First-principles data

| Crystal | System | Theory | Bader charge of the Al atom [e] | Total Bader charge on the ligands [e] | Displacement of the Al atom away from the surface [Å] | d_min(Al–surface) [Å] | N_b(Al–surface), remaining |
|---|---|---|---|---|---|---|---|
| α-AlF3(01-12) at its sixfold-coordinated site | top Al atom (originally bonded to 6 F) carrying 1 Me2amd (the surface has 1 F fewer; Me2amd = N,N'-dimethylacetamidinate), 1.92 nm² cell | r²SCAN+rVV10 | 2.64 | -0.75 | -0.09 | 1.78 | 5 |